compound; theory; remark; log10 of the forward rate constant in s⁻¹ (200 °C); log10 of the forward rate constant in s⁻¹ (300 °C); log10 of the forward rate constant in s⁻¹ (400 °C); log10 of the backward rate constant in s⁻¹ (300 °C, per site at unit coverages); log10 of the reaction probability per collision from the gas (300 °C)
the reaction C6H6* → cyclo[CCHCHCHCHCH]* + H* on Pt(111); harmonic transition-state theory on optB88-vdW//rev-vdW-DF2; the same calculation in rev-vdW-DF2 missed its lab check on barriers; -2.3; 0.5; 2.5; 7.5; -1.7